Computed values

rMS-RPBEl predicts that MnCoTe (F-43m) (-3% uniaxial strain along [111]) has a calculated band-gap energy of 0.0 eV.
GGA-PBEsol gives Ti<sub>2</sub>Pd<sub>2</sub>Cu<sub>2</sub>InAl (P-4m2) a single-crystal elastic constant C33 of 173.0 GPa, a single-crystal elastic constant C44 of 91.22 GPa, a Poisson's ratio (Voigt–Reuss–Hill average) of 0.366, a speed of sound (longitudinal, polycrystalline) of 5.146 km/s, a polycrystalline transverse sound velocity of 2.364 km/s and a Debye temperature from elastic wave velocities of 323.5 K.
GGA-PBEsol predicts that MgIn<sub>2</sub>GeN<sub>4</sub> (I-42m) has a B<sub>0</sub> of 143 GPa.
rVV10 gives Sn<sub>2</sub>PtS<sub>3</sub>Se<sub>3</sub> (P3m1) (at 2 GPa) (remark: without LO-TO splitting) a highest-frequency Γ mode without LO–TO splitting of 308 cm⁻¹.